{"formula": "CdBr2", "sg": "P63mc", "xc": "r2SCAN+rVV10", "atomic volume [A^3/atom]": 28.7}
{"formula": "AlAcF6", "sg": "R-3m", "xc": "r2SCAN+rVV10", "atomic volume [A^3/atom]": 12.1}